BaCaZnIn in F-43m, (110) surface, 5.5 Å film
functional: BEEF-vdW
density of states within about 0.2 eV of the Fermi level: 0.931 states/eV per atom

(100) YScGa surface in P4/nmm, 8.5 Å slab
functional: HSE06
density of states within about 0.2 eV of the Fermi level: 0.784 states/eV per atom

MoRu2Al, (110) film, about 8 Å thick, with Pt for the outermost Ru
functional: PBEsol
density of states within about 0.2 eV of the Fermi level: 0.661 states/eV per atom

(100) IrPdZnSn surface in I-4m2, 6.2 Å slab
functional: r2SCAN
density of states within about 0.2 eV of the Fermi level: 0.455 states/eV per atom

(001) PdAg2 surface in I4/mmm, 17.8 Å slab
functional: r2SCAN
density of states within about 0.2 eV of the Fermi level: 0.338 states/eV per atom

Sc5BiTe4 in Immm, (010) surface, 5.8 Å film
functional: PBEsol
density of states within about 0.2 eV of the Fermi level: 0.790 states/eV per atom

ZrNiCuAl in P-6m2, (11-20) surface, 4.1 Å film
functional: r2SCAN
density of states within about 0.2 eV of the Fermi level: 0.703 states/eV per atom

ZrIrGa2 in Cmcm
functional: N12
density of states within about 0.2 eV of the Fermi level: 0.434 states/eV per atom

Pd2NiAu in R-3m, (11-20) surface, 9.6 Å film
functional: HISS
remark: doubtful: the cells may be in different spin or electronic states, so their differences needn't come from the stated change
density of states within about 0.2 eV of the Fermi level: 0.272 states/eV per atom
spin polarisation near the Fermi level: -21.74 %
largest spin moment on one atom: 1.516 μB

Ti5WZn2 in I4/mmm, (100) surface, 11.3 Å film
functional: r2SCAN
density of states within about 0.2 eV of the Fermi level: 1.346 states/eV per atom

Mg4NiAu2 in R-3m
functional: HSE06
density of states within about 0.2 eV of the Fermi level: 0.301 states/eV per atom

(10-10) Co5Ni surface in P-62m, 3.7 Å slab
functional: HSE06
remark: doubtful: the run may have ended in a false, metastable or unconverged electronic or spin state
density of states within about 0.2 eV of the Fermi level: 0.161 states/eV per atom
spin polarisation near the Fermi level: 14.37 %
largest spin moment on one atom: 2.321 μB

(100) Pd4Ni5 surface in I4/mmm, 7.8 Å slab
functional: HSE06
density of states within about 0.2 eV of the Fermi level: 0.196 states/eV per atom
spin polarisation near the Fermi level: -4.04 %
largest spin moment on one atom: 1.271 μB

(110) Ru2AuAl3 surface in P4/mmm, 4.3 Å slab
functional: MS0
density of states within about 0.2 eV of the Fermi level: 0.699 states/eV per atom

Sn3Sb2As in I4/mmm, (100) surface, 8.5 Å film
functional: HSE12
density of states within about 0.2 eV of the Fermi level: 0.358 states/eV per atom

TiIr, (010) thin film, ~8 Å thick ({110} of the parent tetragonal lattice), outermost Ir replaced by Ni
functional: r2SCAN
density of states within about 0.2 eV of the Fermi level: 1.397 states/eV per atom

(110) Au5Ag4Ge surface in P4/mmm, 8.2 Å slab
functional: r2SCAN
density of states within about 0.2 eV of the Fermi level: 0.322 states/eV per atom

ZrCd in P4/nmm
functional: LDA
density of states within about 0.2 eV of the Fermi level: 0.735 states/eV per atom
mean Fermi velocity: 3.871 10⁵ m/s

CePdAl3 in I4mm, (100) surface, 4.3 Å film
functional: PBEsol
density of states within about 0.2 eV of the Fermi level: 2.123 states/eV per atom

(100) Sc2Pd2Ga surface in Immm, 8.5 Å slab
functional: r2SCAN+SOC
density of states within about 0.2 eV of the Fermi level: 0.676 states/eV per atom

(11-20) BaIrPdO6 surface in P312, 7.8 Å slab
functional: r2SCAN
density of states within about 0.2 eV of the Fermi level: 0.409 states/eV per atom
spin polarisation near the Fermi level: 88.31 %
largest spin moment on one atom: 0.889 μB

(10-10) Sn3BiTe4 surface in R-3m, 4.0 Å slab
functional: LDA
remark: doubtful: the cells may differ in a second way, such as a distortion that only some of them made, so their differences needn't come from the stated change
density of states within about 0.2 eV of the Fermi level: 0.411 states/eV per atom

Co2NiCu3 in P3m1
functional: PBEsol
density of states within about 0.2 eV of the Fermi level: 0.919 states/eV per atom
spin polarisation near the Fermi level: -62.31 %
shear modulus (Hill average): 76.13 GPa
Young's modulus (Hill average): 202.3 GPa
elastic constant C11: 322.8 GPa
elastic constant C12: 168.3 GPa

(10-10) Sc4Au3Sn surface in R-3m, 4.2 Å slab
functional: r2SCAN
density of states within about 0.2 eV of the Fermi level: 1.017 states/eV per atom

MgAgCu2 in I-4m2
functional: HSE06
density of states within about 0.2 eV of the Fermi level: 0.241 states/eV per atom
mean Fermi velocity: 14.25 10⁵ m/s

HfPt2Au, (110) thin film, ca. 12 Å thick, outermost gold exchanged for palladium
functional: HSE06
density of states within about 0.2 eV of the Fermi level: 0.265 states/eV per atom

ZrTiSi, (001) film, about 7 Å thick (on the ordered crystal's own axes), with V for the outermost Zr
functional: MS-PBEl
remark: doubtful
density of states within about 0.2 eV of the Fermi level: 0.701 states/eV per atom
spin polarisation near the Fermi level: -13.59 %
largest spin moment on one atom: 1.331 μB

(0001) IrPt3Ni3 surface in R-3, 8.6 Å slab
functional: PBEsol
density of states within about 0.2 eV of the Fermi level: 1.704 states/eV per atom
spin polarisation near the Fermi level: -24.44 %
largest spin moment on one atom: 0.619 μB

(001) Sr3AgIn surface in Cmcm, 5.6 Å slab
functional: GAM
remark: doubtful
density of states within about 0.2 eV of the Fermi level: 0.975 states/eV per atom

Mg2ScSn3 in Cmmm
functional: r2SCAN-L
density of states within about 0.2 eV of the Fermi level: 0.461 states/eV per atom

(101) Y3PdCu2 surface in P4/mmm, 9.8 Å slab
functional: r2SCAN
density of states within about 0.2 eV of the Fermi level: 0.873 states/eV per atom

Sc4SiSe3 in I4/mmm, (100) surface, 13.5 Å film
functional: r2SCAN
density of states within about 0.2 eV of the Fermi level: 0.458 states/eV per atom